Computed values

* Cs2MoO2S2 (space group C2/c): HSE06 mean distance from Mo to its 2 nearest neighbours 1.732 Å